ZnCd2Mg3O6 (space group P3m1) was studied in DFT-PBEsol, where its lowest q = 0 optical phonon frequency ν_opt (minus sign if imaginary) equals 32.78 cm⁻¹.

AlAg3F8 (space group C222) (under uniaxial strain of -2% in the [100] direction) was studied in DFT (r2SCAN), where its density of states N(E) averaged over approximately EF ± 0.4 eV equals 0.496 states/eV per atom, its ΔE vs. the undeformed cell equals 0.828 meV per atom and its longitudinal stress in uniaxial tension (+) or compression (−) equals -0.601 GPa.

C14H16As2S6 (space group P-1) (at 4 GPa) was studied in HSE06+D3(BJ), where its calculated lowest direct band-gap energy E_dir equals 1.260 eV.

In2MnS2Se2 (space group C2) (parallel magnetic moments) was studied in HSE03, where its maximum site-projected spin moment equals 4.418 Bohr magnetons.

Sn2S3Te (space group P3m1) was studied in r²SCAN+D3(BJ), where its atomic volume equals 25.2 A^3/atom.

Mg4Sc5Ni (space group P4/mmm) was studied in DFT (LDA) (remark: without LO-TO splitting), where its highest Γ-point phonon frequency equals 274 cm⁻¹.

Within rev-vdW-DF2, trifluorophosphine (space group P6_3) (under 4 GPa pressure) is found to have a (V − V0)/V0 of -25.86 %.

Within WC, Nb5Mo (space group P-3m1) is found to have an atomic volume of 17.3 A^3/atom.

Mg2SrAs2O8 (space group P-3) was studied in DFT-PBEsol, where its E_f equals -2.16 eV/atom.

Within EAM (force field), AlCu4 (space group P2_13) (biaxially strained by +2% in the (110) plane, cell otherwise fixed) is found to have a ΔE vs. the undeformed cell of 6.535 meV per atom and a half-trace of the in-plane stress tensor (compression negative) of 3.858 GPa.

In2AsSb (space group P4/nmm) (started as Pmmn) was studied in TPSS (remark: doubtful: it includes the strain energy of another functional's geometry), where its relative energy E_rel (reference: P4/nmm structure) equals -0.06 meV per atom.

CdLaAu2Zn2 (space group C2/m) (on the lattice of MgLaAu2Zn2) was studied in DFT-PBEsol, where its density of states N(E) averaged over approximately EF ± 0.2 eV equals 0.538 states/eV per atom, its polycrystalline shear modulus in the Voigt-Reuss-Hill approximation equals 26.73 GPa, its polycrystalline Young's modulus (Hill) equals 73.35 GPa, its ν (Hill average) equals 0.372, its longitudinal sound velocity vl (polycrystalline) equals 3.487 km/s and its aggregate shear-wave velocity VS equals 1.575 km/s.